{"formula": "AcSbP", "sg": "P4/nmm, No. 129", "xc": "r2SCAN meta-GGA", "computed band gap [eV]": 0.00}
{"formula": "NaAg(CO₃)₂", "sg": "I4/mmm, No. 139", "xc": "r2SCAN meta-GGA", "density [g/cm³]": 2.06, "energy above competing phases [meV/atom]": 75, "cohesive energy [eV/atom]": 4.78}
{"formula": "La₂CrO₂I₄", "sg": "P1̄, No. 2", "xc": "r²SCAN+U", "volume [Å³ per atom]": 35.0}
{"formula": "calcium borohydride", "sg": "P4̄n2, No. 118", "xc": "HSE06 hybrid DFT", "formation energy [eV per atom]": -0.36}